crystal & system & functional & remark & ΔG°(25 °C) [kJ/mol] \\
\hline
the aqueous conversion of [Ge(C4H4O5)(OH)3]⁻ (trigonal bipyramidal, singlet, ligand bound by 1 alcohol O and 1 carboxyl O, protonated at carboxyl O) to [Ge(C4H3O5)(OH)2(H2O)]⁻ (octahedral, singlet, ligand bound by 1 alcohol O and 2 carboxyl O) & balanced by liquid water; ligand, in any protonation state: L-malate & PBE0-D3(BJ)/SMD//B3LYP-D4 with no outer waters & not checked against measurements & 17.5 \\
aqueous conversion of [Ce(C6H6O7)(H2O)6]⁺ (capped square antiprismatic, doublet, ligand bound by 1 alcohol OH and 2 carboxyl O, protonated at carboxyl O and coordinated alcohol O) to [Ce(C6H6O7)(H2O)5]⁺ (dodecahedral, doublet, ligand bound by 1 alcohol OH and 2 carboxyl O, protonated at carboxyl O and coordinated alcohol O) & balanced by liquid water; ligand, in any protonation state: citrate & PBE0-D3(BJ)/SMD//B3LYP-D4 with no outer waters & not checked against measurements & -7.8 \\
aqueous conversion of [Ti(C2H3O3)(OH)(H2O)4]²⁺ (octahedral, singlet, ligand bound by 1 alcohol O, protonated at carboxyl O) to [TiO(C2H4O3)(H2O)4]²⁺ (octahedral, singlet, ligand bound by 1 carboxyl O, protonated at alcohol O and carboxyl O) & balanced by liquid water; ligand, in any protonation state: glycolate & r2SCAN-D4/SMD//B3LYP-D4 with no outer waters & not checked against measurements & 24.0 \\
aqueous conversion of [Ti(C6H13NO3)(OH)2] (distorted octahedral, singlet, ligand bound by 2 alcohol O, 1 alcohol OH and 1 amine N, protonated at coordinated alcohol O) to [Ti(C6H12NO3)(OH)(H2O)] (octahedral, singlet, ligand bound by 3 alcohol O and 1 amine N) & balanced by liquid water; ligand, in any protonation state: triethanolamine & r2SCAN-D4/SMD//B3LYP-D4 with no outer waters & not checked against measurements & 2.0 \\
aqueous conversion of [TaO(C6H8N3O2)(OH)2] (octahedral, singlet, ligand bound by 1 amine N, 1 carboxyl O and 1 ring N, protonated at ring N) to [TaO(C6H8N3O2)(OH)2(H2O)] (octahedral, singlet, ligand bound by 1 amine N and 1 carboxyl O, protonated at ring N) & balanced by liquid water; ligand, in any protonation state: L-histidinate & ωB97M-V/SMD//B3LYP-D4 with 12 explicit outer waters and a learned potential's vibrations & not checked against measurements; unsure by about 10 kJ/mol & 5.0 \\
the aqueous conversion of [In(C5H8NO2)(H2O)4]²⁺ (octahedral, singlet, ligand bound by 1 amine N and 1 carboxyl O) to [In(C5H9NO2)(OH)(H2O)4]²⁺ (octahedral, singlet, ligand bound by 1 carboxyl O, protonated at amine N) & balanced by liquid water; ligand, in any protonation state: L-prolinate & PBE0-D3(BJ)/SMD//B3LYP-D4 with no outer waters & not checked against measurements & 2.5 \\
aqueous conversion of [Hf(C7H4O3)(OH)2(H2O)3] (distorted capped trigonal prismatic, singlet, ligand bound by 1 carboxyl O and 1 phenolic O) to [Hf(C7H5O3)(OH)3(H2O)] (octahedral, singlet, ligand bound by 2 carboxyl O, protonated at phenolic O) & balanced by liquid water; ligand, in any protonation state: salicylate & PBE0-D3(BJ)/SMD//B3LYP-D4 with no outer waters & not checked against measurements & -6.8 \\
the aqueous conversion of [VO(C6H5O7)(OH)(H2O)]⁻ (distorted octahedral, singlet, ligand bound by 1 alcohol O and 2 carboxyl O, protonated at carboxyl O) to [VO2(C6H6O7)(H2O)]⁻ (trigonal bipyramidal, singlet, ligand bound by 1 alcohol O and 1 carboxyl O, protonated at carboxyl O ×2) & balanced by liquid water; ligand, in any protonation state: citrate & PBE0-D3(BJ)/SMD//B3LYP-D4 with no outer waters & not checked against measurements & -4.5 \\
aqueous conversion of [Sn(C3H4N2)2(H2O)3]²⁺ (roughly square pyramidal, singlet, ligand bound by 2 ring N, protonated at ring N ×2) to [Sn(C3H4N2)2(H2O)2]²⁺ (seesaw, singlet, ligand bound by 2 ring N, protonated at ring N ×2) & balanced by liquid water; ligand, in any protonation state: pyrazole & LC-ωPBE-D3(BJ)/SMD//B3LYP-D4 with no outer waters & not checked against measurements & -8.9 \\
aqueous conversion of [CeF2(OH)(H2O)5]⁺ (dodecahedral, singlet) to [CeF2(OH)(H2O)4]⁺ (capped trigonal prismatic, singlet) & atom balance closed with H2O(liq) & r2SCAN-D4/SMD//B3LYP-D4 with no outer waters & not checked against measurements & 0.6 \\
aqueous conversion of [Sc(NO3)(OH)(H2O)4]⁺ (distorted pentagonal bipyramidal, singlet, ligand bound by 2 O) to [Sc(NO3)(OH)(H2O)5]⁺ (dodecahedral, singlet, ligand bound by 2 O) & balanced by liquid water; ligand, in any protonation state: nitrate & r2SCAN-D4/SMD//B3LYP-D4 with no outer waters & not checked against measurements & 14.9 \\
aqueous conversion of [Cu(C5H10NO2S)(H2O)3]⁺ (octahedral, doublet, ligand bound by 1 amine N, 1 carboxyl O and 1 thioether S) to [Cu(C5H10NO2S)(H2O)4]⁺ (octahedral, doublet, ligand bound by 1 amine N and 1 carboxyl O) & balanced by liquid water; ligand, in any protonation state: L-methioninate & ωB97M-V/SMD//B3LYP-D4 with no outer waters & not checked against measurements & 20.0 \\
the aqueous conversion of [Sc(C3H3O4)(H2O)5]²⁺ (pentagonal bipyramidal, singlet, ligand bound by 2 carboxyl O, protonated at carboxyl O) to [Sc(C3H3O4)(H2O)6]²⁺ (capped trigonal prismatic, singlet, ligand bound by 1 carboxyl O, protonated at carboxyl O) & balanced by liquid water; ligand, in any protonation state: malonate & ωB97M-V/SMD//B3LYP-D4 with no outer waters & not checked against measurements & 15.6 \\
the aqueous conversion of [Pb(C2O4)(OH)(H2O)]⁻ (distorted seesaw, singlet, ligand bound by 2 carboxyl O) to [Pb(C2O4)(OH)]⁻ (trigonal pyramidal, singlet, ligand bound by 2 carboxyl O) & balanced by liquid water; ligand, in any protonation state: oxalate & ωB97M-V/SMD//B3LYP-D4 with no outer waters & not checked against measurements & -8.3 \\
aqueous conversion of [Ru(C2H3O2)2(OH)(H2O)3] (octahedral, doublet, ligand bound by 2 carboxyl O) to [Ru(C2H3O2)2(OH)(H2O)] (octahedral, doublet, ligand bound by 4 carboxyl O) & balanced by liquid water; ligand, in any protonation state: acetate & ωB97M-V/SMD//B3LYP-D4 with no outer waters & not checked against measurements & 16.4 \\
aqueous conversion of [WF(OH)3(H2O)2] (distorted octahedral, triplet) to [WOF(OH)(H2O)3] (octahedral, singlet) & atom balance closed with H2O(liq) & LC-ωPBE-D3(BJ)/SMD//B3LYP-D4 with no outer waters & not checked against measurements & 61.7 \\
the aqueous conversion of [Ce(C3H2O4)2(OH)(H2O)2]²⁻ (capped trigonal prismatic, doublet, ligand bound by 4 carboxyl O) to [Ce(C3H2O4)2(OH)(H2O)3]²⁻ (square antiprismatic, doublet, ligand bound by 4 carboxyl O) & balanced by liquid water; ligand, in any protonation state: malonate & ωB97M-V/SMD//B3LYP-D4 with 12 explicit outer waters and a learned potential's vibrations & not checked against measurements; unsure by about 10 kJ/mol & 5.0 \\
aqueous conversion of [Sr(C10H12N2O8)(H2O)3]²⁻ (tricapped trigonal prismatic, singlet, ligand bound by 2 amine N and 4 carboxyl O) to [Sr(C10H12N2O8)(H2O)2]²⁻ (dodecahedral, singlet, ligand bound by 2 amine N and 4 carboxyl O) & balanced by liquid water; ligand, in any protonation state: ethylenediaminetetraacetate & ωB97M-V/SMD//B3LYP-D4 with no outer waters & not checked against measurements & -16.5 \\
aqueous conversion of [Co(SO4)2(H2O)4]⁻ (octahedral, singlet, ligand bound by 2 sulfuryl O) to [Co(SO4)2(H2O)4]⁻ (octahedral, quintet, ligand bound by 2 sulfuryl O) & ligand, in any protonation state: sulfate & LC-ωPBE-D3(BJ)/SMD//B3LYP-D4 with no outer waters & not checked against measurements & 38.6 \\
aqueous conversion of [Bi(C2H8N2)2(H2O)4]³⁺ (distorted dodecahedral, singlet, ligand bound by 4 amine N) to [Bi(C2H8N2)2(H2O)3]³⁺ (pentagonal bipyramidal, singlet, ligand bound by 4 amine N) & balanced by liquid water; ligand, in any protonation state: ethylenediamine & ωB97M-V/SMD//B3LYP-D4 with no outer waters & not checked against measurements & -8.6 \\
aqueous conversion of [Ce(CHO2)(H2O)7]²⁺ (dodecahedral, doublet, ligand bound by 1 carboxyl O) to [Ce(CHO2)(H2O)8]²⁺ (tricapped trigonal prismatic, doublet, ligand bound by 1 carboxyl O) & balanced by liquid water; ligand, in any protonation state: formate & LC-ωPBE-D3(BJ)/SMD//B3LYP-D4 with no outer waters & not checked against measurements & 8.8 \\
aqueous conversion of [Zn(C10H12N2O8)]²⁻ (octahedral, singlet, ligand bound by 2 amine N and 4 carboxyl O) to [Zn(C10H12N2O8)(H2O)]²⁻ (pentagonal bipyramidal, singlet, ligand bound by 2 amine N and 4 carboxyl O) & balanced by liquid water; ligand, in any protonation state: ethylenediaminetetraacetate & ωB97M-V/SMD//B3LYP-D4 with 12 explicit outer waters and a learned potential's vibrations & not checked against measurements; unsure by about 10 kJ/mol & 10.0 \\
aqueous conversion of [ReO3(C4H5O6)(H2O)] (distorted octahedral, singlet, ligand bound by 1 alcohol O and 1 carboxyl O, protonated at alcohol O and carboxyl O ×2) to [ReO2(C4H4O6)(OH)(H2O)] (octahedral, singlet, ligand bound by 1 alcohol O and 1 carboxyl O, protonated at alcohol O and carboxyl O) & balanced by liquid water; ligand, in any protonation state: L-tartrate & ωB97M-V/SMD//B3LYP-D4 with no outer waters & not checked against measurements & 7.1 \\
aqueous conversion of [Ta(C5H8NO4)(OH)4(H2O)] (octahedral, singlet, ligand bound by 1 carboxyl O, protonated at amine N) to [Ta(C5H7NO4)(OH)3] (octahedral, singlet, ligand bound by 1 amine N and 2 carboxyl O) & balanced by liquid water; ligand, in any protonation state: L-glutamate & LC-ωPBE-D3(BJ)/SMD//B3LYP-D4 with no outer waters & not checked against measurements & -35.2 \\